| Formula | Symmetry | Theory | Rigidity modulus [GPa] | Young modulus [GPa] |
|---|---|---|---|---|
| Co4GeC13O13 | P-1 | r2SCAN+rVV10 | 6 | 15 |
| Ce3CmO8 | Pm-3m | DFT (r2SCAN) | 74 | 197 |
| Sc2ZnSe4 | Pnma | DFT (r2SCAN) | 32 | 83 |
| MgCu6Ga6 | Immm | DFT (r2SCAN) | 44 | 116 |